DFT results

amorphous InGaZnO4, In atom (bonded to 6 O; 3.09 Å from the defect) at an O vacancy holding one H (charge -1; as H on metal; the missing O was bonded to 3 In and 1 Zn; nearest metals Zn at 1.6 Å, In at 1.9 Å, In at 2.4 Å, In at 2.4 Å and Ga at 3.5 Å)
functional: LAK on r2SCAN geometries
remark: such values missed their lab check, which had only other elements; a learned potential made the glass; metals trap two of the electrons, and in HSE06 such forms are almost never as stable as charge +1
QCC C_Q for In-115: 276 MHz